Simulation summary

HfAl3C2N2 [C2/m] was studied in MS-PBEl, where its density of electronic states g(E) within roughly 0.2 eV on either side of the Fermi level equals 0.245 states/eV per atom.
Mg3Pb4S3Se4 [R3m] was studied in OFR2, where its m_e* equals 0.32 m_0.